First-principles data

* a-Sb9Se91: r2SCAN+rVV10 (remark: a learned potential made the glass) harmonic specific heat at 500 K 0.296 J/(g K), harmonic specific heat at 600 K 0.298 J/(g K)
* amorphous 65SiO2–18.7Al2O3–6.2B2O3–10BaO (mol%): r2SCAN+rVV10 (remark: a learned potential made the glass; this method failed its lab check; its conductivities tend to be low) κAF at 300 K 0.838 W/(m·K), thermal diffusivity α at 300 K 0.459 mm²/s
* a-Sb35Te42Se23: r2SCAN+rVV10 (remark: a learned potential made the glass) ρ 5.641 g/cc, E 20.203 GPa, ⟨CN⟩ 2.588, mean bond length 2.796 angstrom, ΔEf -0.060 eV/atom
* amorphous Sb25Te75: r2SCAN+rVV10 (remark: a learned potential made the glass) ρ 5.909 g/cc, E 20.890 GPa, ⟨CN⟩ 2.567, mean bond length 2.900 angstrom, ΔEf 0.041 eV/atom